First-principles data

r2SCAN meta-GGA run on CuSbAs2 in P2_1/c, monoclinic, slab: large (remark: +0.27 eV and −0.29 eV on other faces) finished: adsorption energy of H by r2SCAN = -0.49 eV
r2SCAN meta-GGA run on Zr3N in R-3c, rhombohedral, (0001) surface plane, slab: large finished: adsorption energy of H by r2SCAN = -1.273 eV
r2SCAN meta-GGA run on NdCoSi2 in Cmcm (remark: −0.42 eV and −0.75 eV on other faces) finished: adsorption energy of H by r2SCAN = -0.41 eV
r2SCAN meta-GGA run on Sb3Te2 in P-3m1, trigonal, (0001) surface plane, slab: large finished: adsorption energy of H by r2SCAN = 0.93 eV, adsorption energy of OOH by r2SCAN = 4.381 eV, adsorption energy of H less that of OOH by r2SCAN = -3.45 eV
r2SCAN meta-GGA run on TiTaCu2 in P4/nmm, tetragonal, (0 0 1) surface plane, slab: large finished: adsorption energy of H by r2SCAN = -0.125 eV
r2SCAN meta-GGA run on Ni2Sb3Te in Pm, (110) surface finished: adsorption energy of H by r2SCAN = 0.06 eV, adsorption energy of OOH by r2SCAN = 3.754 eV, adsorption energy of H less that of OOH by r2SCAN = -3.70 eV
r2SCAN meta-GGA run on BaPtSi3 in I4mm, tetragonal (remark: −0.24 eV on another face) finished: adsorption energy of H by r2SCAN = -0.55 eV
r2SCAN meta-GGA run on face-centered cubic Pd, (1 1 1) surface plane finished: adsorption energy of H by r2SCAN = -0.61 eV
r2SCAN meta-GGA run on RbMo3Se3 in P6_3/m, hexagonal, (10-10) surface plane finished: adsorption energy of H by r2SCAN = 0.95 eV, adsorption energy of N by r2SCAN = 1.59 eV, adsorption energy of H less that of N by r2SCAN = -0.64 eV
r2SCAN meta-GGA run on SrPdCu in Imma, orthorhombic, (1 0 1) surface plane finished: adsorption energy of H by r2SCAN = -0.59 eV, adsorption energy of S by r2SCAN = -2.758 eV, adsorption energy of H less that of S by r2SCAN = 2.16 eV
r2SCAN meta-GGA run on orthorhombic ErNiO3, (0 0 1) surface plane, slab: large finished: adsorption energy of H by r2SCAN = -2.756 eV
r2SCAN meta-GGA run on Hf3CBi in Cmcm, orthorhombic, (0 1 0) surface plane, slab: large finished: adsorption energy of H by r2SCAN = -1.16 eV
r2SCAN meta-GGA run on MnAl2 in Immm, orthorhombic, (1 1 -1) surface plane, slab: large finished: adsorption energy of H by r2SCAN = -0.166 eV
r2SCAN meta-GGA run on ScNb3C4 in Cmmm, orthorhombic, (2 0 1) surface plane finished: adsorption energy of H by r2SCAN = -0.27 eV
r2SCAN meta-GGA run on ScMgAu2Si2 in P-6m2, (0001) surface finished: adsorption energy of H by r2SCAN = -0.16 eV, adsorption energy of S by r2SCAN = -2.40 eV, adsorption energy of H less that of S by r2SCAN = 2.24 eV
r2SCAN meta-GGA run on SrCoO3 in Cmcm, orthorhombic, (0 1 1) surface plane, slab: large finished: adsorption energy of H by r2SCAN = -2.46 eV, adsorption energy of CH3 by r2SCAN = -0.99 eV, adsorption energy of H less that of CH3 by r2SCAN = -1.47 eV
r2SCAN meta-GGA run on NiPt4 in I4/m, (121) surface finished: adsorption energy of H by r2SCAN = -0.55 eV, adsorption energy of OOH by r2SCAN = 3.472 eV, adsorption energy of H less that of OOH by r2SCAN = -4.02 eV
r2SCAN meta-GGA run on FeCoB in Fmmm, orthorhombic, (1 3 1) surface plane finished: adsorption energy of H by r2SCAN = -0.637 eV, adsorption energy of CO by r2SCAN = -1.84 eV, adsorption energy of H less that of CO by r2SCAN = 1.20 eV
r2SCAN meta-GGA run on Hf2TaN4 in Fd-3m, (100) surface finished: adsorption energy of H by r2SCAN = -0.75 eV, adsorption energy of S by r2SCAN = -2.15 eV, adsorption energy of H less that of S by r2SCAN = 1.40 eV
r2SCAN meta-GGA run on TiAuAl in P6_3/mmc, hexagonal, (11-20) surface plane, slab: large finished: adsorption energy of H by r2SCAN = -0.735 eV
r2SCAN meta-GGA run on Mg3NiRh2 in Cmmm, orthorhombic finished: adsorption energy of H by r2SCAN = -1.00 eV, adsorption energy of H less that of CO by r2SCAN = 1.37 eV
r2SCAN meta-GGA run on Co2PS3 in P2_1, monoclinic, (0 0 1) surface plane finished: adsorption energy of H by r2SCAN = -0.02 eV
r2SCAN meta-GGA run on Zr4Zn2O in C2/m, monoclinic, (3 1 -1) surface plane finished: adsorption energy of H by r2SCAN = -1.29 eV
r2SCAN meta-GGA run on Cu3(AsO4)2 in P-1, (001) surface finished: adsorption energy of H by r2SCAN = -1.08 eV
r2SCAN meta-GGA run on SrPtGe3 in I4mm, tetragonal, (1 0 0) surface plane, slab: large finished: adsorption energy of H by r2SCAN = -0.156 eV, adsorption energy of CO by r2SCAN = -0.99 eV, adsorption energy of H less that of CO by r2SCAN = 0.83 eV
r2SCAN meta-GGA run on MgPd5Se in P4/mmm, tetragonal, (0 0 1) surface plane finished: adsorption energy of H by r2SCAN = -0.80 eV, adsorption energy of CO by r2SCAN = -1.843 eV, adsorption energy of H less that of CO by r2SCAN = 1.04 eV
r2SCAN meta-GGA run on Ti3Cu4 in I4/mmm, tetragonal, (1 1 0) surface plane finished: adsorption energy of H by r2SCAN = -0.763 eV
r2SCAN meta-GGA run on LaPd3O4 in Pm-3n, (211) surface finished: adsorption energy of H by r2SCAN = -0.99 eV, adsorption energy of CO by r2SCAN = -2.049 eV, adsorption energy of H less that of CO by r2SCAN = 1.06 eV
r2SCAN meta-GGA run on CoNb4Se8 in P63/mmc, (0001) surface finished: adsorption energy of H by r2SCAN = 0.13 eV, adsorption energy of OH by r2SCAN = -0.446 eV, adsorption energy of H less that of OH by r2SCAN = 0.58 eV
r2SCAN meta-GGA run on C49 ZrSi2, (0 2 1) surface plane finished: adsorption energy of H by r2SCAN = -0.63 eV
r2SCAN meta-GGA run on Heusler Ni2CuSb, (1 1 0) surface plane finished: adsorption energy of H by r2SCAN = -0.641 eV
r2SCAN meta-GGA run on Ti5SiSb2 in I4/mcm, tetragonal, (1 0 0) surface plane finished: adsorption energy of H by r2SCAN = -1.27 eV, adsorption energy of N by r2SCAN = -2.81 eV, adsorption energy of H less that of N by r2SCAN = 1.532 eV